compound & space group & case & theory & change in relaxation volume upon pair formation [Å^3] & greatest distance moved by a host atom [Å] & Bader charge on Cu [e] & nearest Cu–Al separation [Å] & distance of the copper atom from its nominal lattice position [Å] & Bader charge on F [e] \\
\hline
Al & Fm$\bar{3}$m & Cu_Al–F_Al pair (with F off-center), 2.40 Å pair in a 108-site cell, parent sites 2.82 Å apart, no host atom common to both first shells, F–Al coordination number 2 & r2SCAN meta-GGA & 2.1 & 0.10 & -1.20 & 2.50 & 0.45 & -0.99 \\